DFT results

transition-state theory on ωB97M-V//r²SCAN+rVV10 run on SiOCH model surface of methylated a-SiO₂ (2.8 Si-CH₃/nm², 1.4 OH/nm²), reaction O-H* + butanal → O-(butanal·H)*, at a gas pressure of 10 Pa, in a 1.45 nm² simulation cell (remark: r2SCAN+rVV10 missed its lab check on sticking probabilities; one patch of a glass that a learned potential made; the slab may have a lower form) finished: Arrhenius parameter Ea for the rate constant from the adsorbed state at 250 °C = 1.84 eV, log10[k(250 °C)/s⁻¹] for the adsorbed precursor state reacting = -5.5, log10 of the reverse rate constant in s⁻¹ at 250 °C = -3.7, log10 of forward reaction events per site per second at 250 °C, disregarding the reverse reaction = -11.2